SevenNet-l3i5 (machine-learned potential) predicts that cubic ScGe$_{2}$TaO$_{6}$ (Fm$\bar{3}$m) (at 12 gigapascals) has a volume per atom of 12 Å³/atom.
LDA gives monoclinic AlGaP$_{2}$Se$_{8}$ (C2) a m$_{h}$* (harmonic average over directions) of 0.446 m₀.